Calculated properties

Q: What does PBEsol give for the hafnium rhenium phosphide HfReP (P-62m, no. 189)?
A: The magnetization M is 0.0 μB/atom.

Q: What does optB86b-vdW give for NbW2HSe6 (Cm, no. 8)?
A: The magnetization M is 0.0 μB/atom.

Q: What does r2SCAN+rVV10 give for CaBeI4 (I41/a)?
A: The magnetization M is 0.0 μB/atom.

Task: estimate the r2SCAN result for Mg3NiZnSn3 (Cm).
Answer: magnetization M 0.0 μB/atom

Q: What does r2SCAN+rVV10 give for the scandium iron phosphide ScFeP (Pnma, no. 62)?
A: The magnetization M is 0.7 μB/atom.

Q: What does r2SCAN give for CaLu2Pd3 (P4/mmm)?
A: The magnetization M is 0.0 μB/atom.

Task: estimate the r2SCAN result for MgBCH (P2/m, no. 10).
Answer: magnetization M 0.0 μB/atom

Q: What does r2SCAN give for the potassium lithium gallium fluoride K2LiGaF6 (Fm-3m, no. 225)?
A: The magnetization M is 0.0 μB/atom.